Calculated properties

Ta4WC5 [I4/m, tetragonal], (100) slab, 14.1 Å thick by PBE => near-Fermi-level density of states (DOS, window half-width ≈ 0.2 eV) 0.347 states/eV per atom
Ru5Rh2 [C2/m, monoclinic], (100) slab, 8.8 Å thick by r2SCAN+SOC => near-Fermi-level density of states (DOS, window half-width ≈ 0.2 eV) 1.211 states/eV per atom
Mg3Tm [Pm-3m] by r2SCAN => near-Fermi-level density of states (DOS, window half-width ≈ 0.2 eV) 2.595 states/eV per atom, average Fermi velocity 1.862 10⁵ m/s, spin polarization near the Fermi level -73.40 %, largest on-site spin moment 1.528 Bohr magnetons
Li2RhGa [F-43m] by PBE => near-Fermi-level density of states (DOS, window half-width ≈ 0.2 eV) 0.328 states/eV per atom, average Fermi velocity 7.814 10⁵ m/s
orthorhombic tungsten ditelluride, nanosheet, layer count 3 by PBE+D3(BJ) => near-Fermi-level density of states (DOS, window half-width ≈ 0.2 eV) 0.205 states/eV per atom
CoFe [Cmmm, orthorhombic] by optB86b-vdW => near-Fermi-level density of states (DOS, window half-width ≈ 0.2 eV) 0.929 states/eV per atom, average Fermi velocity 3.515 10⁵ m/s, spin polarization near the Fermi level -63.34 %, largest on-site spin moment 2.529 Bohr magnetons; vs experiment: Fe0.5Co0.5 (alloy): ordered moment = 2.9 μB (for Fe, neutron diffraction)
InCu3O2 [R-3m, rhombohedral] by PBE (remark: doubtful) => near-Fermi-level density of states (DOS, window half-width ≈ 0.2 eV) 0.043 states/eV per atom
WC-type molybdenum monocarbide, (11-20) slab, 5.8 Å thick by PBEsol => near-Fermi-level density of states (DOS, window half-width ≈ 0.2 eV) 0.551 states/eV per atom
Ca2GaSn [Amm2, orthorhombic], (010) slab, 4.5 Å thick by PBE => near-Fermi-level density of states (DOS, window half-width ≈ 0.2 eV) 0.665 states/eV per atom
CoNiCuSn [P21/m, monoclinic], (010) slab, 8.6 Å thick by PBE => near-Fermi-level density of states (DOS, window half-width ≈ 0.2 eV) 0.982 states/eV per atom, spin polarization near the Fermi level -51.60 %, largest on-site spin moment 1.536 Bohr magnetons
Na6ZnGe2 [C2/m, monoclinic], (010) slab, 7.8 Å thick by vdW-DF => near-Fermi-level density of states (DOS, window half-width ≈ 0.2 eV) 0.350 states/eV per atom
TiNbO4 [Cmmm] by PBE => near-Fermi-level density of states (DOS, window half-width ≈ 0.2 eV) 0.557 states/eV per atom
NbRh [P4/mmm, tetragonal], (110) slab, 10.0 Å thick by optB88-vdW => near-Fermi-level density of states (DOS, window half-width ≈ 0.2 eV) 1.006 states/eV per atom
FeRh2Ni [P-6m2, hexagonal], (11-20) slab, 7.8 Å thick by revPBE (remark: doubtful) => near-Fermi-level density of states (DOS, window half-width ≈ 0.2 eV) 1.956 states/eV per atom
Si2CGe [R3m, rhombohedral] by PBEsol => near-Fermi-level density of states (DOS, window half-width ≈ 0.2 eV) 0.228 states/eV per atom, average Fermi velocity 7.875 10⁵ m/s
rock salt indium phosphide [Fm-3m, cubic], (110) slab, 7.7 Å thick by rSCAN => near-Fermi-level density of states (DOS, window half-width ≈ 0.2 eV) 0.277 states/eV per atom
BaFe2S4 [I4/m, tetragonal], (100) slab, 3.6 Å thick by PBE (remark: doubtful) => near-Fermi-level density of states (DOS, window half-width ≈ 0.2 eV) 1.355 states/eV per atom
Mn2IrPt [C2/m, monoclinic], (001) slab, 4.3 Å thick by PBE (remark: not the ground state) => near-Fermi-level density of states (DOS, window half-width ≈ 0.2 eV) 1.059 states/eV per atom, spin polarization near the Fermi level 37.64 %, largest on-site spin moment 3.867 Bohr magnetons
VMn [Pm-3m], (110) surface, 8.1 Å film by PBEsol (remark: doubtful) => near-Fermi-level density of states (DOS, window half-width ≈ 0.2 eV) 1.129 states/eV per atom
trigonal iron thiogallate, nanosheet, layer count 2 by LDA (VWN) => near-Fermi-level density of states (DOS, window half-width ≈ 0.2 eV) 0.657 states/eV per atom, spin polarization near the Fermi level -43.79 %, largest on-site spin moment 3.170 Bohr magnetons
Pd (palladium) [Fm-3m, cubic], (111) slab, 11.2 Å thick by PBEsol => near-Fermi-level density of states (DOS, window half-width ≈ 0.2 eV) 2.239 states/eV per atom
β-tin silicon, (110) slab, 11.9 Å thick by PBE (remark: doubtful: the k-mesh, or the interpolation on it, may be too coarse) => near-Fermi-level density of states (DOS, window half-width ≈ 0.2 eV) 0.427 states/eV per atom
FeB-type titanium monosilicide, (001) slab, 7.5 Å thick by PBE+D2 => near-Fermi-level density of states (DOS, window half-width ≈ 0.2 eV) 1.072 states/eV per atom
TaWMo2 [Cmm2, orthorhombic], (010) slab, 11.4 Å thick by PBE => near-Fermi-level density of states (DOS, window half-width ≈ 0.2 eV) 0.734 states/eV per atom